First-principles data

BeZnTe2 (Pmc21), (010) surface, 14.3 Å film
functional: HSE03
conduction band minimum below the vacuum level: 3.0 eV